crystal  space group  theory  lowest zone-centre optic mode frequency (negative when imaginary) [cm^-1]
LiRuAs  P-62m, No. 189  GGA-PBEsol  144.2